First-principles data

Task: estimate the DD-RSH-CAM result for Pd_Bi in rhombohedral Bi₂Se₃ (remark: a charge may not be stable; this method missed its lab check).
Answer: highest stable charge 1 e

Q: What does DFT (r2SCAN) give for an O atom (bonded to 1 Ga and 3 Zn; 2.83 Å from the defect) at an O vacancy holding one H (charge -1; as H on metal; the missing O was bonded to 2 Ga and 2 Zn; nearest metals Ga at 1.8 Å, Zn at 2.2 Å, Ga at 2.4 Å, Zn at 3.3 Å and Ga at 3.6 Å) in a-InGaZnO (In:Ga:Zn = 1:3:2) (remark: such values missed their lab check; a learned potential made the glass; metals trap two of the electrons, and in HSE06 such forms are almost never as stable as charge +1)?
A: The quadrupole coupling C_Q of ¹⁷O is 2.51 MHz and the field-gradient asymmetry η is 0.69.

Task: estimate the RPBE//r2SCAN+rVV10 result for the reaction PH3(g) → PH2* + H* (dissociative adsorption) at neighbouring atoms of two dimers in one row (bare Ge and bare Ge) on clean Si(001)-(2×1) (A = 2.36 nm² per surface cell) (remark: r2SCAN+rVV10 missed its lab check on barriers; a state with two lone dangling bonds may have a lower, spin-polarized form).
Answer: transition-state energy (relative to the separated reactants) 0.21 eV and reverse barrier 0.86 eV

Q: What does rev-vdW-DF2 give for Al(Me-amd)Cl2 adsorbed on Al/Ru-terminated RuAl(110) (Me-amd: N,N'-dimethylacetamidinate) (remark: this method missed its lab check on binding energies)?
A: The harmonic free energy of adsorption at 10 Pa (200 °C) is -0.64 eV, the harmonic free energy of adsorption at 10 Pa (300 °C) is -0.32 eV and the harmonic free energy of adsorption at 10 Pa (400 °C) is 0.00 eV.

Task: estimate the DFT (r2SCAN) result for (100) cleavage of SnO₂ in P4₂/mnm (rutile phase, oxygen termination on both faces, cut through a 0.53 Å interlayer gap).
Answer: traction (at a rigid opening of 0.15 Å) 16.3 GPa, traction (at a rigid opening of 0.3 Å) 24.6 GPa, traction (at a rigid opening of 0.45 Å) 27.3 GPa, traction (at a rigid opening of 0.49 Å) 27.5 GPa, traction (at a rigid opening of 0.6 Å) 26.8 GPa and traction (at a rigid opening of 0.8 Å) 23.3 GPa

Task: estimate the DFT (r2SCAN) result for Rh-site Co at the coincidence interface of RhAl(110) on O-terminated α-quartz SiO₂(0001) (1.25 nm² of interface per solute atom, surface cell ratio 10:6, relative rotation 0°, residual SiO₂ strain 0.9% / -1.1%) (remark: not checked against measurements; an idealized interface, with no sites tried inside the SiO2; the partner has distorted; the conductor would break within itself first; the fracture surfaces are metastable; the bare oxygen-rich face may have a lower form).
Answer: free-surface segregation energy from a substitutional site in bulk RhAl (negative if bound) (solute on the RhAl fracture surface) -1.21 eV

Q: What does ωB97X-D3(BJ) give for the reactant complex of the gas-phase abstraction Cu(iPr-amd) + O → Cu(CH3CH(CH2)NC(CH3)NCH(CH3)CH3) + OH (triplet; iPr-amd: N,N'-diisopropylacetamidinate)?
A: The C-H distance (bond that the reaction breaks) is 1.10 Å, the C-H Mayer bond order (bond that the reaction breaks) is 0.96, the O-H distance (bond that the reaction forms) is 3.51 Å and the O-H Mayer bond order (bond that the reaction forms) is 0.00.

Task: estimate the ωB97M-V/C-PCM//B3LYP-D4 result for the aqueous cleavage of the Si-O bond of SiF-O at a corner of the prism Si6O9, on the edge between its two triangles, whose other corners bear H (a cluster model of SiO2) by OH⁻ (plus 3 explicit H2O, etchant conc. 1 M, proceeding associatively) (remark: this method missed its lab check).
Answer: Gibbs energy of the reactant complex relative to the separated reactants (25 °C) 44.2 kJ/mol, Gibbs energy of the first transition state relative to the separated reactants (Si-O forms and H transfer, 25 °C) 47.5 kJ/mol, Gibbs energy of the intermediate relative to the separated reactants (adduct, 25 °C) -46.7 kJ/mol, Gibbs energy of the second transition state relative to the separated reactants (Si-O breaks, 25 °C) -7.1 kJ/mol and Gibbs energy of the product complex relative to the separated reactants (25 °C) -46.7 kJ/mol